Simulation summary

Within rev-vdW-DF2, TaZr$_{3}$Se$_{8}$ [P2/m, No. 10] is found to have a mean density of states in a window of roughly ±0.4 eV centred on E$_{F}$ of 0.311 states/eV per atom.